First-principles data

[DFT (r2SCAN)] B2 CoGa: mass per unit volume = 9.290 g/cm3, average nearest-neighbor distance ⟨d_NN⟩ = 2.463 Å, a = 2.844 Å, mean distance between the cobalt site and the 8 closest atoms = 2.463 Å; vs observed: a = 2.88 Å (CsCl type)
[DFT (r2SCAN)] TiVCN (P4/mmm): mass per unit volume = 5.593 g/cm3, average nearest-neighbor distance ⟨d_NN⟩ = 2.089 Å, a = 2.955 Å, c-axis length = 4.245 Å, mean distance between the vanadium site and the 6 closest atoms = 2.100 Å
[DFT-LDA] GaN2Sb (P-4m2, #115): mass per unit volume = 6.436 g/cm3, average nearest-neighbor distance ⟨d_NN⟩ = 2.030 Å, a = 3.303 Å, c-axis length = 5.191 Å, mean distance between the antimony site and the 4 closest atoms = 2.272 Å
[DFT (PBEsol)] Y3InN4 (I4/mmm): mass per unit volume = 6.512 g/cm3, average nearest-neighbor distance ⟨d_NN⟩ = 2.387 Å, a = 4.820 Å, c-axis length = 9.606 Å, mean distance between the yttrium site and the 6 closest atoms = 2.403 Å